DFT results

When a nearest-neighbor N_O–N_O pair in polar orthorhombic HfO2 (Pca21) (charge +3, spin 1/2, on the O site with 3 Hf at a mean 2.10 Å and the O site with 4 Hf at a mean 2.18 Å, about C1 symmetry, nucleus: N with 1 N at 1.17 Å and 2 Hf at 2.21 to 2.24 Å, part of the defect, 1.17 Å from the atom with the most spin) is calculated with HSE06 hybrid DFT (remark: the electron may be partly the host's own), the ¹⁴N HFC principal value Aii (lowest in magnitude) is -17.4 MHz, the nitrogen-14 hyperfine interaction tensor eigenvalue with the middle absolute value is -20.5 MHz, the largest-magnitude principal value of the ¹⁴N hyperfine tensor is 38.0 MHz and the core spin-polarisation contribution to the ¹⁴N Fermi contact term is -16.7 MHz.

When the Mn_B defect in cubic BN (charge -1, spin 5/2, about Td symmetry, nucleus: N with 4 B at 1.54 to 1.57 Å, 3.99 Å from the atom with the most spin, mean of 12 alike) is calculated with HSE06 hybrid DFT, the ¹⁴N HFC principal value Aii (lowest in magnitude) is 0.71 MHz, the nitrogen-14 hyperfine interaction tensor eigenvalue with the middle absolute value is 0.73 MHz, the largest-magnitude principal value of the ¹⁴N hyperfine tensor is 1.18 MHz and the core spin-polarisation contribution to the ¹⁴N Fermi contact term is -0.06 MHz.

We ran HSE06 hybrid DFT on the Pd_Si defect in β-Si3N4 (charge +1, spin 1/2, about Cs symmetry, nucleus: N with 2 Si at 1.75 Å and 1 Pd at 1.98 Å, 1.98 Å from the atom with the most spin) and found that its ¹⁴N HFC principal value Aii (lowest in magnitude) is -4.42 MHz, its nitrogen-14 hyperfine interaction tensor eigenvalue with the middle absolute value is -7.76 MHz, its largest-magnitude principal value of the ¹⁴N hyperfine tensor is 19.7 MHz and its core spin-polarisation contribution to the ¹⁴N Fermi contact term is -7.27 MHz.

We ran HSE06 hybrid DFT on a nearest-neighbor F_i–Sc_Ga pair in alpha-GaN (charge 0, spin 1/2, about Cs symmetry, nucleus: N with 4 Ga at 1.93 to 1.96 Å, 2.77 Å from the atom with the most spin) (remark: this charge is never the stable one) and found that its ¹⁴N HFC principal value Aii (lowest in magnitude) is 9.22 MHz, its nitrogen-14 hyperfine interaction tensor eigenvalue with the middle absolute value is 9.34 MHz, its largest-magnitude principal value of the ¹⁴N hyperfine tensor is 21.2 MHz and its core spin-polarisation contribution to the ¹⁴N Fermi contact term is -3.81 MHz.

We ran HSE06 hybrid DFT on the Sr_Al defect in wurtzite AlN (charge +1, spin 1, about Cs symmetry, nucleus: N with 4 Al at 1.85 to 1.90 Å, 2.78 Å from the atom with the most spin, mean of 2 alike) and found that its ¹⁴N HFC principal value Aii (lowest in magnitude) is 0.24 MHz, its nitrogen-14 hyperfine interaction tensor eigenvalue with the middle absolute value is 0.26 MHz, its largest-magnitude principal value of the ¹⁴N hyperfine tensor is 4.92 MHz and its core spin-polarisation contribution to the ¹⁴N Fermi contact term is -1.46 MHz.